Simulation summary

Q: What does harmonic transition-state theory on rev-vdW-DF2 give for the reaction Al(N(CH3)2)3F* → Al(N(CH3)2)2F* + N(CH3)2* on Al-terminated γ-TiAl(110) (remark: this method missed its lab check on barriers)?
A: The 200 °C forward rate constant, log10(k/s⁻¹) is 7.9, the 300 °C forward rate constant, log10(k/s⁻¹) is 8.8, the 400 °C forward rate constant, log10(k/s⁻¹) is 9.5 and the log10 k<sub>b</sub> (s⁻¹ per site, unit coverages) at 300 °C is 2.5.